Experiment gives WSi2 (I4/mmm) a formation enthalpy of -92 kJ/mol (MoSi2-type, C11b, 298 K). revPBE+D3 gives tetragonal WSi2 [I4/mmm] a formation energy of -0.58 eV per atom.